{"compound": "LiBS2", "space_group": "I-42d", "method": "DFT (PBEsol)", "hole mass (harmonic mean over directions) [m_e]": 0.488}
{"compound": "ordered Cd₀.₂Zn₀.₈Se", "space_group": "I4̄m2", "system": "shear strain of +0.75% between the [110] and [001] directions", "method": "DFT (PBE)", "hole mass (harmonic mean over directions) [m_e]": 0.205, "energy relative to the unstrained cell [meV/atom]": 0.142, "shear stress [GPa]": 0.240}
{"compound": "ZrPtS₂Se₂", "system": "atomically thin sheet", "method": "GFN1-xTB (tight binding)", "hole mass (harmonic mean over directions) [m_e]": 1.411}
{"compound": "Zr₃Ge₃N₈", "space_group": "P6̄", "method": "r2SCAN+rVV10", "hole mass (harmonic mean over directions) [m_e]": 1.328}
{"compound": "Ge3Si3N8", "space_group": "P-6", "system": "+1.6% biaxial strain in the (0001) plane, other dimensions held", "method": "DFT (PBEsol)", "remark": "doubtful", "hole mass (harmonic mean over directions) [m_e]": 2.716}
{"compound": "ordered PbS₀.₂₅Se₀.₇₅", "space_group": "Imma", "method": "SCAN", "hole mass (harmonic mean over directions) [m_e]": 0.112}
{"compound": "TlGeI₃", "space_group": "R3m", "method": "DFT (PBEsol)", "hole mass (harmonic mean over directions) [m_e]": 0.074}
{"compound": "LiAuI₄", "space_group": "P2₁/c", "method": "PBE+D3(BJ)", "hole mass (harmonic mean over directions) [m_e]": 0.993}